Calculated properties

Task: estimate the the study of a defect in DD-RSH-CAM (with r2SCAN+rVV10's lattice and size correction) result for beryllium replacing aluminum in AlSiCN (P3m1).
Answer: defect acceptor level above the VBM (DD-RSH-CAM) 1.06 eV and min(E$_T$ − E$_V$, E$_C$ − E$_T$) for the deepest defect level in DD-RSH-CAM 1.06 eV

Q: What does the study of a defect in DD-RSH-CAM (with r2SCAN+rVV10's lattice and size correction) give for interstitial H in Li2Sn3O7 (P-1)?
A: The defect acceptor level above the VBM (DD-RSH-CAM) is 5.93 eV and the DD-RSH-CAM formation energy of H_i⁺ at the VBM referenced to H$_2$ gas is -4.26 eV.

Task: estimate the a hydrogen-like model (on r2SCAN's band mass) result for scandium replacing hafnium in NiHf$_3$S$_6$ (P31m) (remark: a hydrogen-like estimate).
Answer: defect acceptor level above the VBM (DD-RSH-CAM) 0.02 eV and min(E$_T$ − E$_V$, E$_C$ − E$_T$) for the deepest defect level in DD-RSH-CAM 0.02 eV

Task: estimate the the study of a defect in DD-RSH-CAM (with r2SCAN's lattice and size correction) result for a substitutional potassium impurity at the barium site (K_Ba) in Ba2IrNbO6 (Fm-3m).
Answer: defect acceptor level above the VBM (DD-RSH-CAM) 0.70 eV and min(E$_T$ − E$_V$, E$_C$ − E$_T$) for the deepest defect level in DD-RSH-CAM 0.70 eV

Task: estimate the the study of a defect in DD-RSH-CAM (with r2SCAN's lattice and size correction) result for Li on Mg's site in MgGeP2 (I-42d).
Answer: defect acceptor level above the VBM (DD-RSH-CAM) 0.25 eV and min(E$_T$ − E$_V$, E$_C$ − E$_T$) for the deepest defect level in DD-RSH-CAM 0.25 eV

Task: estimate the the study of a defect in DD-RSH-CAM (in r2SCAN+rVV10's lattice) result for nitrogen replacing oxygen in ZrSnO$_3$ (P2$_1$/c).
Answer: defect acceptor level above the VBM (DD-RSH-CAM) 0.40 eV and min(E$_T$ − E$_V$, E$_C$ − E$_T$) for the deepest defect level in DD-RSH-CAM 0.40 eV

Task: estimate the the study of a defect in DD-RSH-CAM (with r2SCAN+rVV10's lattice and size correction) result for a hydrogen interstitial in dimorphite (tetraarsenic trisulfide).
Answer: defect acceptor level above the VBM (DD-RSH-CAM) 1.96 eV, min(E$_T$ − E$_V$, E$_C$ − E$_T$) for the deepest defect level in DD-RSH-CAM 1.47 eV, H$_i$ donor transition level below the CBM, calculated with DD-RSH-CAM 1.47 eV and DD-RSH-CAM formation energy of H_i⁺ at the VBM referenced to H$_2$ gas 0.13 eV

Q: What does the study of a defect in DD-RSH-CAM (on r2SCAN+rVV10's structures) give for sodium replacing mercury in SrCaYAgHg$_2$O$_6$ (P2$_1$/m)?
A: The defect acceptor level above the VBM (DD-RSH-CAM) is 1.18 eV and the min(E$_T$ − E$_V$, E$_C$ − E$_T$) for the deepest defect level in DD-RSH-CAM is 1.18 eV.

Task: estimate the the study of a defect in DD-RSH-CAM (with r2SCAN's lattice and size correction) result for strontium replacing yttrium in YRhO$_3$ (Cmcm).
Answer: defect acceptor level above the VBM (DD-RSH-CAM) 0.87 eV and min(E$_T$ − E$_V$, E$_C$ − E$_T$) for the deepest defect level in DD-RSH-CAM 0.87 eV